compound  case  functional  remark  log10 of the backward rate constant in site⁻¹ s⁻¹ at 300 °C and unit coverages
HCl* → Cl* + H* on Cl-precovered Ru(0001) (6.9 Cl atoms/nm²)  1.02 nm² of surface per periodic cell  harmonic transition-state theory on optB88-vdW//rev-vdW-DF2  the same calculation in rev-vdW-DF2 missed its lab check on clean surfaces' barriers; the saddle is mainly another motion than the bond's breaking  6.0